Calculated properties

We ran CCSD(T)//ωB97X-D3(BJ) on the gas-phase dissociative electron attachment e⁻ + PhNHMe → Ph + NHMe⁻ (parent molecule: N-methylaniline) (remark: not checked against measurements) and found that its thermochemical threshold at 0 K is 3.83 eV.

When the gas-phase dissociative ionization e⁻ + CHF2I → CHFI + F⁺ + 2 e⁻ is calculated with ωB97M-V//ωB97X-D3(BJ), the thermochemical threshold at 0 K is 22.42 eV.

When the gas-phase dissociative ionization e⁻ + InMeBr2 → InMeBr + Br⁺ + 2 e⁻ is calculated with CCSD(T)//ωB97X-D3(BJ) (remark: not checked against measurements), the thermochemical threshold at 0 K is 15.09 eV.

We ran ωB97M-V//ωB97X-D3(BJ) on the gas-phase dissociative electron attachment e⁻ + SiFCl2I → SiCl2I⁻ + F (remark: not checked against measurements) and found that its thermochemical threshold at 0 K is 3.31 eV.

We ran ωB97M-V//ωB97X-D3(BJ) on the gas-phase dissociative ionization e⁻ + MgH(NH2) → Mg(NH2)⁺ + H + 2 e⁻ (remark: not checked against measurements) and found that its thermochemical threshold at 0 K is 10.09 eV.

When the gas-phase dissociative electron attachment e⁻ + Hf(vinyl)(OMe)3 → Hf(vinyl)(OMe)2⁻ + OCH3 is calculated with ωB97M-V//ωB97X-D3(BJ) (remark: not checked against measurements), the thermochemical threshold at 0 K is 5.00 eV.

When the process Rh(O)H2(g) + e⁻ → RhH2(g) + O⁺(g) + 2e⁻ is calculated with PBE0-D3(BJ)//ωB97X-D3(BJ) (remark: not checked against measurements), the thermochemical threshold at 0 K is 17.15 eV.

When the gas-phase dissociative electron attachment e⁻ + Zn(NEtMe)2 → Zn(NEtMe)⁻ + NEtMe is calculated with PBE0-D3(BJ)//ωB97X-D3(BJ) (remark: not checked against measurements), the thermochemical threshold at 0 K is 1.60 eV.